scalar-relativistic r2SCAN gives the Cr + Cs system (two neutral atoms in free space) (lowest-energy electronic state found) an E_HOMO at R = 2.2 Å of -2.89 eV, an E_HOMO at R = 2.4 Å of -2.76 eV, an E_HOMO at R = 2.6 Å of -2.69 eV, an E_HOMO at R = 2.8 Å of -2.64 eV and an E_HOMO at R = 3 Å of -2.62 eV.
scalar-relativistic r2SCAN predicts that an isolated pair of neutral H and Hf atoms (lowest electronic state found) has an E_HOMO at R = 0.3 Å of -4.20 eV, an E_HOMO at R = 0.35 Å of -4.22 eV, an E_HOMO at R = 0.4 Å of -4.24 eV, an E_HOMO at R = 0.45 Å of -4.26 eV, an E_HOMO at R = 0.5 Å of -4.28 eV and an E_HOMO at R = 0.6 Å of -4.04 eV.